Calculated properties

| Compound | Case | Theory | Remark | Result |
|---|---|---|---|---|
| model SiOCH: methylated a-SiO₂, 2.8 Si-CH₃ nm⁻², 1.4 OH nm⁻² | reaction [CHO2]* + Ru(tmm)(CO)3 → [CHO2]Ru(tmm)(CO)2* + CO (Ru(tmm)(CO)3 = tricarbonyl(trimethylenemethane)ruthenium) at a full inhibitor layer of HCOOH (bound by HCOOH + OH* → CHO2* + H2O; 1.4 per nm²), 10 Pa gas pressure, 1.45 nm² cell | transition-state theory on HSE06-D3(BJ)//r2SCAN+rVV10 | not checked against measurements; an unconfirmed saddle; one patch of a glass that a learned potential made; the slab may have a lower form; with estimated vibrations | log10 of the net rate per site in s⁻¹, ignoring competing reactions (150 °C) -18.3; log10 of the net rate per site in s⁻¹, ignoring competing reactions (250 °C) -14.9; log10 of the net rate per site in s⁻¹, ignoring competing reactions (350 °C) -12.6 |
| amorphous Si3N4 with 4.3 NH2 and 4.3 NH per nm² | reaction N-H* + AlHMe2 → N-AlHMe* + CH4 (AlHMe2 = hydridodimethylaluminium), 1.16 nm² cell, gas at 10 Pa | transition-state theory on optB88-vdW//r2SCAN+rVV10 | r2SCAN+rVV10 missed its lab check on sticking probabilities; a higher saddle may lie on the way; its edge-sharing tetrahedra may be unusually reactive; one patch of a glass that a learned potential made; the slab has a lower form; with estimated vibrations | log10 of the net rate per site in s⁻¹, ignoring competing reactions (150 °C) -0.1; log10 of the net rate per site in s⁻¹, ignoring competing reactions (250 °C) 2.4; log10 of the net rate per site in s⁻¹, ignoring competing reactions (350 °C) 3.5; log10 of the net rate per site in s⁻¹, ignoring competing reactions (450 °C) 2.9 |
| bare Ru(0001) | reaction [C5H7O2]* + MoCl5 → Cl* + [C5H7O2]MoCl4* at a full inhibitor layer of acetylacetone (enol) (bound by Hacac → C5H7O2* + ½ H2; 2.5 per nm²), 1.57 nm² cell, gas at 10 Pa | transition-state theory on optB88-vdW//r2SCAN+rVV10 | not checked against measurements; from a constrained structure, not a true saddle; the adsorbed precursor is ionized, so this holds only at about one per cell; the product can fall back, so it assumes a further step that takes 1 s; the top may be a constrained point on the way into the layer; with estimated vibrations | log10 of the net rate per site in s⁻¹, ignoring competing reactions (250 °C) 2.8; log10 of the net rate per site in s⁻¹, ignoring competing reactions (400 °C) 1.3; log10 of the net rate per site in s⁻¹, ignoring competing reactions (550 °C) -1.4 |
| bare W(110) | reaction Hf(NO3)4 → HfN4O12* (with its ring open) at a full inhibitor layer of butanethiol (bound by BuSH → C4H9* + S* + ½ H2; 2.7 per nm²), 1.48 nm² cell, gas at 10 Pa | transition-state theory on rev-vdW-DF2//r2SCAN+rVV10 | not checked against measurements; a product has no bond to the surface, and might desorb; an upper limit; its electronic state is in doubt; other bonds change too; the adsorbed precursor is ionized, so this holds only at about one per cell; with estimated vibrations | log10 of the net rate per site in s⁻¹, ignoring competing reactions (150 °C) 4.1; log10 of the net rate per site in s⁻¹, ignoring competing reactions (250 °C) 4.0; log10 of the net rate per site in s⁻¹, ignoring competing reactions (350 °C) 4.0 |